Simulation summary

Task: estimate the PBEsol result for rutile TiO2 with 2 Al for Ti and 1 O vacancy in 16 formula units (lowest arrangement found, (001) film clamped to the lattice of RuO2, space group Cm, the ideal rutile cell's axes a ≤ b, single domain at 0 K and fixed strain) (remark: the same calculation in r2SCAN+rVV10 missed its lab check; the rutile cell can't hold a distortion that may lower it; a very soft mode makes the permittivity uncertain normal to the film; functionals disagree over twofold along one direction; functionals disagree on whether it's polar; the cell is polar, so this may be a frozen ferroelectric's response; undoped rutile TiO2 comes out much too soft).
Answer: average static dielectric constant 960, static dielectric constant perpendicular to the film 2730, static dielectric constant along a 82.6, static permittivity εb 82.6 and εc(0) 2730

Q: What does r²SCAN+rVV10 with PBEsol's Born charges and ε∞ give for GdScO3 crystallized in a perovskite lattice (film orientation: (001), biaxial strain: +1%, space group: P21/m, axes: pseudocubic with a ≤ b, single domain, fixed strain, 0 K) (remark: not checked against measurements)?
A: The average static dielectric constant is 25.4, the static dielectric constant perpendicular to the film is 22.4, the static dielectric constant along a is 25.0, the static permittivity εb is 28.9 and the εc(0) is 22.3.

Task: estimate the PBEsol result for a (001)-oriented SrTiO3/CaHfO3 perovskite superlattice (1 and 1 cation planes in turn, stress-free, space group Pc, pseudocubic axes a ≤ b, single domain at 0 K and fixed strain) (remark: the same calculation in r2SCAN+rVV10 missed its lab check; the cell is polar, so this may be a frozen ferroelectric's response; omits the quantum motion that keeps real SrTiO3 non-polar).
Answer: average static dielectric constant 51.3, zero-frequency relative permittivity along the layer normal 64.9, static dielectric constant along a 44.5, static permittivity εb 44.5 and εc(0) 65.0

Task: estimate the r²SCAN+rVV10 result for polar orthorhombic (Pca21) Hf0.5Zr0.5O2 with Sc on 6.25% of the cation sites and compensating vacancies on 1.56% of the O sites ((001) film at +1% biaxial strain, one quasi-random Hf15Zr15Sc2O63 cell) (remark: not checked against measurements).
Answer: tr(ε^S)/3 (static, relative) 23.6, out-of-plane static relative permittivity of the film, strain-clamped 24.9, ε∞ (mean) 4.85, static dielectric constant along the long a axis at fixed strain 20.5, ε22^S (static) 25.4 and clamped static relative permittivity along the polar axis c 24.9

Q: What does r²SCAN+rVV10 give for Hf0.5Zr0.5O2 (polar orthorhombic Pca2₁) doped with Al on 6.25% of the cation sublattice and charge-balanced by vacancies on 1.56% of O sites ((001)-oriented film at -3% biaxial strain, single Hf15Zr15Al2O63 special quasirandom structure) (remark: not checked against measurements)?
A: The tr(ε^S)/3 (static, relative) is 22.5, the out-of-plane static relative permittivity of the film, strain-clamped is 27.1, the ε∞ (mean) is 4.82, the static dielectric constant along the long a axis at fixed strain is 18.8, the ε22^S (static) is 21.8 and the clamped static relative permittivity along the polar axis c is 27.1.

Task: estimate the HSE06 result for P42/nmc-phase Hf0.5Zr0.5O2 with 6.25% Y and 3.12% Ge cation substitution, compensated by vacancies on 1.56% of the O sites (σ = 0, single SQS configuration, Zr15Hf14Y2GeO63) (remark: the same calculation in r2SCAN+rVV10 missed its lab check).
Answer: tr(ε^S)/3 (static, relative) 35.7, minimum principal value of the static relative permittivity tensor at fixed strain 20.5, intermediate principal value of the clamped static dielectric tensor 43.1 and highest principal static relative permittivity at constant strain 43.6

Q: What does r²SCAN+rVV10 give for HfO2:Si (Pca2₁, Si on 9.38% of cation sites) (σ = 0, single SQS configuration, Hf29Si3O64) (remark: the polar phase is strongly distorted; the cell is held, and may deform if free)?
A: The tr(ε^S)/3 (static, relative) is 29.1, the static dielectric constant along the long a axis at fixed strain is 18.3, the ε22^S (static) is 29.5 and the clamped static relative permittivity along the polar axis c is 39.3.

Q: What does r²SCAN+rVV10 give for O-deficient monoclinic Hf0.5Zr0.5O2 (P21/c) with 1.56% of O sites vacant and uncompensated (film constrained in plane to the (111) net of the polar phase, biaxially strained by -2%, own lowest-energy orientation, alloy modeled by one Hf16Zr16O63 SQS) (remark: not checked against measurements; the monoclinic phase is strongly distorted)?
A: The tr(ε^S)/3 (static, relative) is 21.1, the εzz(0) at fixed strain, z along the film normal, long axis ≈55° and twofold axis ≈55° from z, z within its acute angle is 20.0, the ε∞ (mean) is 4.89, the minimum principal value of the static relative permittivity tensor at fixed strain is 15.7, the intermediate principal value of the clamped static dielectric tensor is 20.6 and the highest principal static relative permittivity at constant strain is 27.1.

Q: What does HSE06 give for tetragonal HfO2 in P42/nmc with Y at 6.25% of the cation sites, compensating O vacancies at 1.56% and non-compensating O vacancies at 1.56% of the O sites (σ = 0, single SQS configuration, Hf30Y2O62) (remark: the same calculation in r2SCAN+rVV10 missed its lab check; the tetragonal cell is distorted, and is tetragonal only on average)?
A: The tr(ε^S)/3 (static, relative) is 31.5, the minimum principal value of the static relative permittivity tensor at fixed strain is 20.9, the intermediate principal value of the clamped static dielectric tensor is 30.7 and the highest principal static relative permittivity at constant strain is 43.0.

Task: estimate the r2SCAN result for P42/nmc-phase Hf0.5Zr0.5O2 with 6.25% Gd and 6.25% Ga cation substitution, compensated by vacancies on 3.12% of the O sites (σ = 0, single SQS configuration, Hf14Zr14Gd2Ga2O62) (remark: the same calculation in r2SCAN+rVV10 missed its lab check).
Answer: tr(ε^S)/3 (static, relative) 31.6, minimum principal value of the static relative permittivity tensor at fixed strain 28.3, intermediate principal value of the clamped static dielectric tensor 29.9 and highest principal static relative permittivity at constant strain 36.6

Task: estimate the PBEsol result for the tetragonal P42/nmc phase of HfO2 in which zirconium replaces 75% of the cations and fills consecutive cation planes normal to the polar phase's a axis one at a time (variable-cell relaxation to zero stress, Zr24Hf8O64 supercell) (remark: the same calculation in r2SCAN+rVV10 missed its lab check; functionals disagree widely).
Answer: tr(ε^S)/3 (static, relative) 58.9, minimum principal value of the static relative permittivity tensor at fixed strain 19.1, intermediate principal value of the clamped static dielectric tensor 77.6 and highest principal static relative permittivity at constant strain 79.9

Task: estimate the HSE06 result for ZrO2 in the tetragonal P42/nmc structure with Gd replacing 18.8% of the cations, charge-balanced by vacancies on 4.69% of the O sites (σ = 0, single SQS configuration, Zr26Gd6O61) (remark: the same calculation in r2SCAN+rVV10 missed its lab check; the tetragonal cell is distorted, and is tetragonal only on average; nearer to cubic than to tetragonal).
Answer: tr(ε^S)/3 (static, relative) 33.4, minimum principal value of the static relative permittivity tensor at fixed strain 29.6, intermediate principal value of the clamped static dielectric tensor 33.5 and highest principal static relative permittivity at constant strain 37.3

Task: estimate the r²SCAN+rVV10 result for tetragonal (P42/nmc) HfO2 with Sr on 6.25% of the cation sites and compensating vacancies on 3.12% of the O sites (clamped to the polar phase's (001) plane at 0% biaxial strain, in its own lowest orientation, one quasi-random Hf30Sr2O62 cell) (remark: this method missed its lab check; the tetragonal cell is distorted, and is tetragonal only on average).
Answer: tr(ε^S)/3 (static, relative) 26.1, out-of-plane static dielectric constant (constant strain, c axis in plane) 27.6, minimum principal value of the static relative permittivity tensor at fixed strain 22.8, intermediate principal value of the clamped static dielectric tensor 27.0 and highest principal static relative permittivity at constant strain 28.6

Task: estimate the PBEsol result for monoclinic (P21/c) HfO2 with Te on 3.12% of the cation sites (stress-free, one quasi-random Hf31TeO64 cell).
Answer: tr(ε^S)/3 (static, relative) 19.0, minimum principal value of the static relative permittivity tensor at fixed strain 15.8, intermediate principal value of the clamped static dielectric tensor 19.8 and highest principal static relative permittivity at constant strain 21.3

Q: What does r²SCAN+rVV10 with PBEsol's Born charges and ε∞ give for rutile TiO2 with 2 Ga for Ti and 1 O vacancy in 8 formula units (lowest arrangement found, (101) film clamped to the lattice of RuO2, space group P1, the ideal rutile cell's axes, single domain at 0 K and fixed strain) (remark: this method missed its lab check; for one orientation of the dopants; undoped rutile TiO2 comes out much too soft)?
A: The average static dielectric constant is 75.4, the static dielectric constant perpendicular to the film is 74.5, the static dielectric constant along a is 97.0, the static permittivity εb is 76.5 and the εc(0) is 52.7.

Task: estimate the HSE06 result for ZrO2 (polar orthorhombic Pca2₁) doped with Sr on 6.25% of the cation sublattice and charge-balanced by vacancies on 3.12% of O sites (σ = 0, single SQS configuration, Zr30Sr2O62).
Answer: tr(ε^S)/3 (static, relative) 26.0, static dielectric constant along the long a axis at fixed strain 23.1, ε22^S (static) 25.9 and clamped static relative permittivity along the polar axis c 29.0

Q: What does PBEsol give for rutile TiO2 with 1 In for Ti and 1 interstitial H in 8 formula units (lowest arrangement found, stress-free, space group P1, the ideal rutile cell's axes a ≤ b, single domain at 0 K and fixed strain) (remark: the same calculation in r2SCAN+rVV10 missed its lab check; undoped rutile TiO2 comes out much too soft)?
A: The average static dielectric constant is 90.3, the static dielectric constant along a is 95.3, the static permittivity εb is 91.5 and the εc(0) is 84.1.

Task: estimate the LDA result for ZrO2:Ti (Pca2₁, Ti on 6.25% of cation sites) ((111)-oriented film at +2% biaxial strain, single Zr30Ti2O64 special quasirandom structure) (remark: not checked against measurements).
Answer: tr(ε^S)/3 (static, relative) 29.9, out-of-plane static relative permittivity of the film, strain-clamped 28.7, ε∞ (mean) 5.60, static dielectric constant along the long a axis at fixed strain 24.0, ε22^S (static) 32.6 and clamped static relative permittivity along the polar axis c 33.1

Q: What does r²SCAN+rVV10 give for monoclinic (P21/c) Hf0.5Zr0.5O2 (clamped to the polar phase's (011) plane at 0% biaxial strain, in its own lowest orientation, one quasi-random Hf16Zr16O64 cell) (remark: not checked against measurements)?
A: The tr(ε^S)/3 (static, relative) is 23.8, the static permittivity normal to the film (at fixed strain, with its long axis at about 45° to the film's normal, its twofold axis in the film's plane and the normal within its acute angle) is 19.8, the ε∞ (mean) is 4.73, the minimum principal value of the static relative permittivity tensor at fixed strain is 16.6, the intermediate principal value of the clamped static dielectric tensor is 25.3 and the highest principal static relative permittivity at constant strain is 29.4.

Q: What does r2SCAN give for polar orthorhombic (Pca21) ZrO2 with Mg on 3.12% of the cation sites and Nb on 6.25% of the cation sites (stress-free, one quasi-random Zr29Nb2MgO64 cell)?
A: The tr(ε^S)/3 (static, relative) is 26.8, the static dielectric constant along the long a axis at fixed strain is 22.4, the ε22^S (static) is 29.3 and the clamped static relative permittivity along the polar axis c is 28.9.

Task: estimate the PBEsol result for the polar o-phase of ZrO2 (Pca2_1) with Ge substituting 3.12% of the cations and 1.56% of the O sites left vacant without charge compensation (σ = 0, single SQS configuration, Zr31GeO63) (remark: not checked against measurements).
Answer: tr(ε^S)/3 (static, relative) 27.9, ε∞ (mean) 5.57, static dielectric constant along the long a axis at fixed strain 26.0, ε22^S (static) 28.7 and clamped static relative permittivity along the polar axis c 28.9

Task: estimate the HSE06 result for P42/nmc-phase ZrO2 with 6.25% La and 6.25% Y cation substitution, compensated by vacancies on 3.12% of the O sites (σ = 0, single SQS configuration, Zr28La2Y2O62) (remark: the same calculation in r2SCAN+rVV10 missed its lab check).
Answer: tr(ε^S)/3 (static, relative) 37.6, minimum principal value of the static relative permittivity tensor at fixed strain 24.4, intermediate principal value of the clamped static dielectric tensor 37.3 and highest principal static relative permittivity at constant strain 51.1

Task: estimate the PBEsol result for perovskite BaTiO3 with 1 Hf for Ti in 8 formula units (stress-free, space group R3m, pseudocubic axes a ≤ b ≤ c, single domain at 0 K and fixed strain) (remark: the same calculation in r2SCAN+rVV10 missed its lab check; the cell is polar, so this may be a frozen ferroelectric's response).
Answer: average static dielectric constant 44.9, static dielectric constant along a 44.9, static permittivity εb 44.9 and εc(0) 44.9

Q: What does r2SCAN give for ZrO2 in the tetragonal P42/nmc structure with Sb replacing 12.5% of the cations, charge-balanced by vacancies on 3.12% of the O sites (σ = 0, single SQS configuration, Zr28Sb4O62) (remark: the same calculation in r2SCAN+rVV10 missed its lab check; the tetragonal cell is distorted, and is tetragonal only on average)?
A: The tr(ε^S)/3 (static, relative) is 37.0, the minimum principal value of the static relative permittivity tensor at fixed strain is 24.3, the intermediate principal value of the clamped static dielectric tensor is 41.2 and the highest principal static relative permittivity at constant strain is 45.5.